Simulation summary

HSE06 gives Zn3Cd2MgSe6 [Cm, No. 8] a theoretical widest gap near the Fermi level of 2.105 eV and a theoretical gap between filled and empty levels of 2.105 eV.
PBEsol gives a CoRu2Mo(11-20) slab [P-6m2, No. 187] (5.4 Å thick film) a work function of 4.41 eV.
HSE06 gives a neutral Ga-on-Sc antisite defect (GaSc) in Ga2CuSc2 [P4/mbm, No. 127] (30-site supercell) a density of states within about 0.4 eV of the Fermi level of 0.467 states/eV per atom.
r2SCAN+SOC predicts that a neutral vacancy on the Pt sublattice (VPt) in PtZrSi [P6_3mc, No. 186] (36-atom supercell, elemental reference states) (remark: doubtful: it includes the strain energy of another functional's geometry) has a defect formation energy of 2.65 eV.